First-principles data

protolysis reaction HfF₄(g) + HN(CH₃)₂(g) → Hf(N(CH₃)₂)F₃(g) + HF(g); ωB97X-D3(BJ); bond length r(Hf–F) (reactant 1, reacting bond): 1.90 angstrom; MBO(Hf–F) for the reacting bond in the first reactant: 0.98; Hirshfeld charge q_Hf in reactant 1: 1.07 e; reacting H-N bond distance in reactant 2: 1.01 angstrom; Mayer bond order in reactant 2 of the H–N bond involved in the reaction: 0.98